Calculated properties

formula, case, functional, remark, nuclear quadrupole coupling constant C_Q of ¹⁷O [MHz]
"a-InGaZnO4 (low density, 5.53 g/cc)", "O atom (bonded to 3 In and 1 Zn; 3.17 Å from the defect) at an O vacancy holding one H (charge +1; as H on metal; the missing O was bonded to 3 In and 1 Ga; nearest metals Ga at 1.9 Å, In at 2.2 Å, In at 2.4 Å, In at 2.6 Å and Zn at 3.3 Å)", LAK on r²SCAN geometries, such values missed their lab check; a learned potential made the glass; includes a lasting rearrangement of the glass, -1.45